Calculated properties

* Zr2SnGeO8 (space group I-42m, No. 121): DFT-PBEsol (remark: doubtful: the cell and its end members may not have kept one structure) ΔE_mix vs. I-42m Zr3GeO8 and I-42m Sn3GeO8 19.79 meV atom⁻¹